DFT results

At the r2SCAN, of the electrons alone, at long wavelengths level, BaAl4O7 in Pnma shows a real part of the refractive index of 1.671 and a double refraction of 0.005.
According to r2SCAN, of the electrons alone, at long wavelengths, Ti4SnO10 in P-1 has a real part of the refractive index of 2.473 and a double refraction of 0.235.
At the r2SCAN, of the electrons alone, at long wavelengths level, Ga3Ge2NbO14Sr3 in P321, trigonal shows a real part of the refractive index of 1.857 and a double refraction of 0.079.
At the r2SCAN, of the electrons alone, at long wavelengths level, Ba3MgNbO9Ta in P3m1, trigonal shows a real part of the refractive index of 2.090 and a double refraction of 0.029.
At the r2SCAN, of the electrons alone, at long wavelengths level, Ba5Sc6O14 in Cmc21 shows a real part of the refractive index of 1.853 and a double refraction of 0.014.
According to r2SCAN, of the electrons alone, at long wavelengths, samarium dititanate in Fd-3m, cubic has a real part of the refractive index of 2.344 and a double refraction of 0.000.